DFT results

Ca2Pt3Ga in R-3m; r²SCAN; absorption cross section per unit volume of a small sphere in water from 400 to 700 nm: 21 μm²/μm³; absorption cross section per unit volume of a small sphere in water from 700 to 1350 nm: 4.1 μm²/μm³
La2Cu3Ga5 in P-4m2; r²SCAN; formation enthalpy: -0.54 eV/atom
Er5C2Br9 in P21/c; r2SCAN+rVV10 shifted to the HSE06 gap (remark: 4f levels left out); calculated blueshift of the absorption onset from the bandgap: 0.43 eV; lowest photon energy with direct absorption coefficient α_dir ≥ 10 μm⁻¹: 2.95 eV; optical absorption coefficient for vertical transitions at a wavelength of 589 nm: 0.018 per μm; ideal solar cell efficiency for a 0.5 μm thick absorber with direct absorption only: 14.4 %
Ce(HSeO3)(SeO3) in Pca2_1; r2SCAN+rVV10; NN H–O separation: 1.00 Å; NN Se–O separation: 1.67 Å; NN Ce–O separation: 2.46 Å
NiPdCl6 in P-31c; HSE06; calculated energy gap: 2.44 eV
Sr4SnSe5 in I4; r2SCAN + SOC; spin splitting ΔE_VB: 0.00 meV; conduction-electron spin splitting: 0.00 meV
CaLaAgTeSe2 in Cmcm; r2SCAN+rVV10; avg. Bader charge (Ag): 0.00 e; avg. Bader charge (Ca): 1.52 e; avg. Bader charge (La): 1.79 e; avg. Bader charge (Te): -0.99 e; avg. Bader charge (Se): -1.16 e
YbRhIn5 in P4/mmm; r²SCAN; NN Rh–In separation: 2.75 Å; smallest indium–indium separation d_min: 2.98 Å; NN Yb–In separation: 3.22 Å
Li6Ni2O7 in P-1; r2SCAN+U; energy spacing of the two uppermost valence bands: 0.23 eV
Ti4CrGa3 in I4/mmm; r²SCAN; imaginary part of the interband dielectric function at 0.5 eV: 22; imaginary part of the interband dielectric function at 0.75 eV: 32; imaginary part of the interband dielectric function at 1 eV: 27; imaginary part of the interband dielectric function at 1.25 eV: 24; imaginary part of the interband dielectric function at 1.5 eV: 31; imaginary part of the interband dielectric function at 2 eV: 29
Ca2Sn2Bi3 in C2/m; r2SCAN+rVV10; imaginary part of the interband dielectric function at 3 eV: 21; imaginary part of the interband dielectric function at 5 eV: 5.8
PbFe2I8 in C2/m; r2SCAN+U+rVV10; absolute value of the spin moment μ_S at the Fe site (SOC included): 3.78 μ_B